DFT results

According to HISS+SOC, KHBr2 (I4/mcm) has a theoretical bandgap of 5.8 eV. At the SG4 level, BiY2Te (R-3m) shows a density of states within about 0.2 eV of the Fermi energy of 0.432 states/eV per atom and a mean Fermi velocity ⟨vF⟩ of 6.276 10⁵ m/s.